{"formula": "K3 Nb2 O9 Ta1", "sg": "Cmmm, orthorhombic", "case": "+1% axial strain along [010] at fixed cross-section", "xc": "DFT (PBEsol)", "nearest-neighbor distance averaged over all atoms [Å]": 2.163, "smallest first-neighbour distance of niobium [Å]": 1.994, "maximum distance from Nb to its first-shell neighbors [Å]": 2.004}
{"formula": "gold (Au)", "xc": "DFT (PBEsol)", "compression modulus [GPa]": 175, "measured": "bulk modulus 165 GPa"}
{"formula": "Na4 Ni2 O5", "sg": "Fddd, orthorhombic", "xc": "r2SCAN meta-GGA", "maximum atom-resolved spin moment [Bohr magnetons]": 0.700}
{"formula": "boron monophosphide (BP)", "sg": "P-6m2, hexagonal", "xc": "rev-vdW-DF2", "remark": "doubtful", "hole effective mass mh* harmonically averaged over directions [m_0]": 0.229}